DFT results

- baddeleyite (ZrO2), Cl_O-Si_Zr, charge 0, spin 1/2, on the O site with 3 Zr at a mean 2.09 Å, about C1 symmetry, nucleus: Zr with 6 O at 2.11 to 2.30 Å and 1 Cl at 2.54 Å, with the most spin: PBEsol on HSE06 geometries (remark: hardly checked against measurements for such a metal; this charge is never the stable one; much of the isotropic part may be the PAW potential's error; the isotropic part is numerically unsure by about 3 MHz; the orbital term is left out, and may be large; the isotropic part lacks core polarization) ⁹¹Zr isotropic hyperfine coupling constant 34.0 MHz
- HfZrO4 in Pc, C on O's site next to Si on Hf's site, polar orthorhombic phase, Hf and Zr in alternate (001) planes, charge -1, spin 1/2, on the O site with 2 Hf and 2 Zr at a mean 2.19 Å, about C1 symmetry, nucleus: Zr with 6 O at 2.04 to 2.28 Å and 1 C at 2.33 Å, 2.33 Å from the atom with the most spin: PBEsol on HSE06 geometries (remark: this charge is never the stable one; the isotropic part is numerically unsure by about 3 MHz; the isotropic part lacks core polarization) ⁹¹Zr isotropic hyperfine coupling constant -25.4 MHz